DFT results

Q: What does transition-state theory on optB88-vdW//r²SCAN+rVV10 (no better than guessing on published processes) give for the initial uptake of AlCl3 after the inhibitor (dimethylamino)trimethylsilane (100 Pa; a layer with a one-molecule gap in each cell wherever it stays, which leaves SiOCH with none) on bare Cu(111) versus methylated amorphous SiO2 (SiOCH model) with 2.8 Si-CH3 per nm² and 1.4 OH per nm² (precursor partial pressure 10 Pa) (remark: r2SCAN+rVV10 missed its lab check on sticking probabilities; first steps on ideal surfaces, not a film's selectivity; one patch of a glass that a learned potential made; the limits are for a further step that takes 1 s or no time; the slab may have a lower form; this approach missed its lab check on selectivity; uptake on Cu(111) may be too high)?
A: The lower limit of log10 of the uptake rate on Cu(111) over that on SiOCH (150 °C) is -3.8, the lower limit of log10 of the uptake rate on Cu(111) over that on SiOCH (250 °C) is -6.1, the lower limit of log10 of the uptake rate on Cu(111) over that on SiOCH (350 °C) is -7.6, the upper limit of log10 of the uptake rate on Cu(111) over that on SiOCH (150 °C) is 0.0, the upper limit of log10 of the uptake rate on Cu(111) over that on SiOCH (250 °C) is 0.0 and the upper limit of log10 of the uptake rate on Cu(111) over that on SiOCH (350 °C) is 0.0.